initially bare Ru(0001), then modified (added O: 7.9 per nm²), recoil ejection of Ru from the surface, kick along the outward normal to the Ru atom, which has 9 Ru-Ru and 2 Ru-O bonds to the surface and lies 1.16 Å below the highest atom, 0.76 nm² cell at 0 K, one trajectory after a recoil of 11.2 eV / r2SCAN molecular dynamics / instantaneous E$_k$ of Ru in the surface-normal direction at 118.82 fs: 1.34 eV / instantaneous E$_k$ of Ru in the surface-normal direction at 154.82 fs: 0.63 eV / instantaneous E$_k$ of Ru in the surface-normal direction at 208.81 fs: 0.36 eV